DFT results

GdCuBr [P-3m1] by r2SCAN+rVV10 => magnetic moment per atom 0.0 μ_B/atom
Ti3Fe2Be [P4/mmm] by r2SCAN meta-GGA => magnetic moment per atom 0.0 μ_B/atom
Hf2BN [Cmcm] by r2SCAN meta-GGA => magnetic moment per atom 0.0 μ_B/atom
CuCd2InSe4 [I-42m] by HSE06 hybrid DFT => magnetic moment per atom 0.0 μ_B/atom
Ru2Ge3 [P-4c2] by r2SCAN+rVV10 => magnetic moment per atom 0.0 μ_B/atom
Sc6Co5 [I4/mmm] by r2SCAN meta-GGA => magnetic moment per atom 0.2 μ_B/atom
L12 HfPt3 [Pm-3m] by r2SCAN meta-GGA => magnetic moment per atom 0.0 μ_B/atom
ZrSe5 [Cmcm] by r2SCAN+D4 => magnetic moment per atom 0.0 μ_B/atom
Cs3CaCu4(SO4)8 [P1] by r2SCAN+U (remark: the magnetic order is undecided) => magnetic moment per atom 0.1 μ_B/atom
ZnGaAsS [Pmm2] by r2SCAN+rVV10 => magnetic moment per atom 0.0 μ_B/atom
Mg2ZnO3 [P-3m1] by r2SCAN meta-GGA => magnetic moment per atom 0.0 μ_B/atom
K3Pt4In4 [I-43m] by r2SCAN meta-GGA => magnetic moment per atom 0.0 μ_B/atom
CrIr3 [P6_3/mmc] by r2SCAN meta-GGA => magnetic moment per atom 0.2 μ_B/atom
Hf9Mo4Ge [P63/mmc] by r2SCAN meta-GGA => magnetic moment per atom 0.0 μ_B/atom
CuZnS2 [I-42d] by r2SCAN meta-GGA => magnetic moment per atom 0.0 μ_B/atom
PrCoSb2 [P4/nmm] by r2SCAN meta-GGA (remark: 4f moments left out) => magnetic moment per atom 0.0 μ_B/atom